| Crystal | Case | Theory | Remark | Reaction energy with the products still adsorbed, referenced to the separated reactants [eV] |
|---|---|---|---|---|
| bare Mo(110) surface | reaction SiH2(NEt2)2 → SiH(NEt2)2* + H* (SiH2(NEt2)2 = bis(diethylamino)silane) at a full inhibitor layer of (dimethylamino)trimethylsilane (bound by SiMe3(NMe2) → SiC5H14N* + ½ H2; 2.0 per nm²), slab cell with a surface area of 1.54 nm² | optB88-vdW//r2SCAN+rVV10 | not checked against measurements; the inhibitors move aside, over an unknown barrier | -1.37 |